Calculated properties

## NbW (P4/nmm), (100) surface, 11.3 Å film
MS1 results
density of states within about 0.2 eV of the Fermi level: 0.792 states/eV per atom

## (110) tetragonal ordered Ta₀.₂Nb₀.₈Mo surface (No. 123), 4.5-Å-thick slab
GGA-PBEsol results
density of states within about 0.2 eV of the Fermi level: 1.434 states/eV per atom

## (112̄0) hexagonal Zr-Au-Cu compound ZrAuCu surface (No. 187), 11.2-Å-thick slab
r²SCAN+SOC results
density of states within about 0.2 eV of the Fermi level: 0.870 states/eV per atom

## (101̄1) ω-Ti surface, 6.8-Å-thick slab
HSE results
density of states within about 0.2 eV of the Fermi level: 0.982 states/eV per atom

## orthorhombic Si₂Te (No. 63), two-dimensional crystal, 3 layers thick
rVV10 results
density of states within about 0.2 eV of the Fermi level: 0.157 states/eV per atom

## rhombohedral palladium gold antimonide (Pd₃AuSb₈) (No. 148), (0001) surface, 7.5-Å-thick slab
mBEEF results
density of states within about 0.2 eV of the Fermi level: 0.621 states/eV per atom

## Sr3Al2Si2 (Immm), (010) surface, 7.1 Å film
HSEsol results
density of states within about 0.2 eV of the Fermi level: 0.468 states/eV per atom

## orthorhombic chromium molybdenum arsenide (CrMoAs₂) (No. 26)
v2-sregTM results
density of states within about 0.2 eV of the Fermi level: 0.767 states/eV per atom

## (100) tetragonal Ba-Zn-In compound BaZnIn₃ surface (No. 107), 9.4-Å-thick slab
PBEsol+D3(BJ) results
density of states within about 0.2 eV of the Fermi level: 0.653 states/eV per atom

## cubic Pt-Ag compound PtAg₃ (No. 221)
GGA-PBEsol results
density of states within about 0.2 eV of the Fermi level: 0.343 states/eV per atom
mean Fermi velocity: 8.386 10⁵ m/s

## (101̄0) hexagonal Hf-Rh-Co-Al compound Hf₃RhCo₂Al₃ surface (No. 189), 5.9-Å-thick slab
r²SCAN results
remark: doubtful
density of states within about 0.2 eV of the Fermi level: 0.853 states/eV per atom

## (112̄0) rhombohedral Fe-Ni compound Fe₃Ni₅ surface (No. 160), 3.7-Å-thick slab
GGA-PBEsol results
density of states within about 0.2 eV of the Fermi level: 1.340 states/eV per atom
spin polarisation near the Fermi level: -68.02 %
largest spin moment on one atom: 2.969 μB